Computed values

Crystal  Case  Method  Remark  Mean electrostatic potential at layer 2's atoms minus layer 1's (from the bottom) [mV]  Mean electrostatic potential at layer 3's atoms minus layer 2's (from the bottom) [mV]
stack of α-In2Se3 (fourfold side up), α-In2Se3 (fourfold side down) and α-In2Se3 (fourfold side down) (bottom to top) in AcBbA BaAcB AbBcA stacking  stacking sequence read from the bottom up, capital letters denote anions  rev-vdW-DF2  not checked against measurements; rough, as the gap is nearly or fully closed  166.1  -764.7